[PBE0-D3(BJ)//ωB97X-D3(BJ)] gas-phase dissociative ionization e⁻ + ZnMe2(NMe3) → ZnMe2⁺ + NMe3 + 2 e⁻ (remark: not checked against measurements): thermochemical reaction threshold ΔE(0 K) = 9.17 eV
[r2SCAN-D4//ωB97X-D3(BJ)] e + SiClI → Cl + SiI+ + 2e (dissociative ionization, gas phase) (remark: not checked against measurements): thermochemical reaction threshold ΔE(0 K) = 11.63 eV
[PBE0-D3(BJ)//ωB97X-D3(BJ)] gas-phase dissociative attachment (e + SiCl(OSiH3) → SiH3O + SiCl⁻) (remark: not checked against measurements): thermochemical reaction threshold ΔE(0 K) = 3.96 eV
[CCSD(T)//ωB97X-D3(BJ)] gas-phase EI fragmentation pathway FeF2(CO) + e⁻ → [FeF2]⁺ + CO + 2e⁻ (remark: not checked against measurements): thermochemical reaction threshold ΔE(0 K) = 11.16 eV
[B2GP-PLYP-D3(BJ)//ωB97X-D3(BJ)] gas-phase ion-pair formation e⁻ + C3H8 → nPr⁺ (rearranged) + H⁻ + e⁻, parent molecule: propane (remark: not checked against measurements): thermochemical reaction threshold ΔE(0 K) = 10.88 eV
[ωB97M-V//ωB97X-D3(BJ)] gas-phase dissociative ionization e⁻ + Mo(NtBu)(NH2) → Mo(NtBu) + NH2⁺ + 2 e⁻ (remark: not checked against measurements; a ground state's spin is unsure): thermochemical reaction threshold ΔE(0 K) = 15.08 eV
[PBE0-D3(BJ)//ωB97X-D3(BJ)] e + CrOBr2 → O + CrBr2+ + 2e (dissociative ionization, gas phase) (remark: not checked against measurements): thermochemical reaction threshold ΔE(0 K) = 13.76 eV
[CCSD(T)//ωB97X-D3(BJ)] dissociation of an isolated PH2(SH) molecule into PH(SH) and H⁻ upon capture of a free electron (remark: not checked against measurements): thermochemical reaction threshold ΔE(0 K) = 2.46 eV